First-principles data

compound; space group; functional; result; measured
orthorhombic mercury sulfide; Cmc21; SOGGA; "VRH shear modulus G 15.51 GPa; VRH Young's modulus 42.94 GPa; Hill-averaged Poisson ratio 0.384; longitudinal wave velocity of the polycrystalline aggregate 3.278 km/s; shear sound speed (polycrystalline) 1.422 km/s; Debye temperature from elastic wave velocities 163.2 K"; "HgS (cinnabar, P3121): longitudinal speed of sound = 2.4 km/s, transverse speed of sound = 1.27 km/s; HgS (phase not stated): Debye temperature = 152 K (calorimetric, extrapolated to 0 K)"
tetragonal ordered Mg0.2Cd0.4Hg0.4Se; I-4m2; WC; "VRH shear modulus G 13.43 GPa; VRH Young's modulus 37.06 GPa; C11 74.02 GPa; C12 34.30 GPa; C13 46.10 GPa"; -
tetragonal Sr2PbSnO; P4/mmm; SevenNet-l3i5 (machine-learned potential); "VRH shear modulus G 17.98 GPa; VRH Young's modulus 47.33 GPa; highest Γ-point phonon frequency of the simulation cell 241.1 cm^-1; Hill-averaged Poisson ratio 0.317; longitudinal wave velocity of the polycrystalline aggregate 3.250 km/s; shear sound speed (polycrystalline) 1.684 km/s"; -
rhombohedral Mo6Cr7; R-3m; SevenNet-0 (machine-learned potential); "VRH shear modulus G 51.78 GPa; VRH Young's modulus 145.5 GPa; C11 329.4 GPa; C12 240.6 GPa; C13 210.7 GPa; C33 318.6 GPa"; -
tetragonal Ir2PtNiAl4; P4mm; MACE-MPA-0 (machine-learned potential); "VRH shear modulus G 70.32 GPa; VRH Young's modulus 190.6 GPa; C11 301.1 GPa; C12 168.2 GPa; C13 199.7 GPa; C33 238.2 GPa"; -
orthorhombic Pb3Se2S; Cmcm; DFT-LDA; "VRH shear modulus G 25.18 GPa; VRH Young's modulus 65.93 GPa; highest Γ-point phonon frequency of the simulation cell 192.3 cm^-1; Hill-averaged Poisson ratio 0.309; longitudinal wave velocity of the polycrystalline aggregate 3.346 km/s; shear sound speed (polycrystalline) 1.758 km/s"; -
orthorhombic CaThBr6; Pmma; SevenNet-0+D3(BJ) (machine-learned potential); "VRH shear modulus G 10.64 GPa; VRH Young's modulus 28.09 GPa; Hill-averaged Poisson ratio 0.320"; -
hexagonal Ba3Sr3Ca; P63/m; PET-OMat-S (machine-learned potential); "VRH shear modulus G 4.25 GPa; VRH Young's modulus 11.11 GPa; C11 15.43 GPa; C12 10.34 GPa; C13 3.21 GPa; C33 22.55 GPa"; -
In4GaAs3Sb2; R3m; MACE-MPA-0 (machine-learned potential); "VRH shear modulus G 19.22 GPa; VRH Young's modulus 50.63 GPa; C11 77.39 GPa; C12 33.19 GPa; C13 27.82 GPa; C33 82.58 GPa"; -
orthorhombic Au3In4Sb2; Immm; PET-OMat-S (machine-learned potential); "VRH shear modulus G 5.37 GPa; VRH Young's modulus 15.60 GPa; Hill-averaged Poisson ratio 0.452; longitudinal wave velocity of the polycrystalline aggregate 2.585 km/s; shear sound speed (polycrystalline) 0.762 km/s; Debye temperature from elastic wave velocities 87.50 K"; -
cubic SrMgRh4; F-43m; PET-OMat-S (machine-learned potential); "VRH shear modulus G 34.14 GPa; VRH Young's modulus 94.09 GPa; C11 151.5 GPa; C12 117.1 GPa; C44 53.89 GPa; Hill-averaged Poisson ratio 0.378"; -
monoclinic ordered Sc2Te1.5Se1.5; C2; SevenNet-l3i5+D3(BJ) (machine-learned potential); "VRH shear modulus G 20.68 GPa; VRH Young's modulus 55.50 GPa; highest Γ-point phonon frequency of the simulation cell 278.5 cm^-1; formation energy referenced to the R-3c phases of Sc2Te3 and Sc2Se3 15.89 meV/atom; Hill-averaged Poisson ratio 0.342; longitudinal wave velocity of the polycrystalline aggregate 4.128 km/s"; -